Computed values

formula  symmetry  method  reflectance (450 nm) [%]  reflectance (550 nm) [%]  reflectance (633 nm) [%]  reflectance (650 nm) [%]
ZnPdRu2Sc4  R-3m, No. 166  r2SCAN meta-GGA  42  46  51  52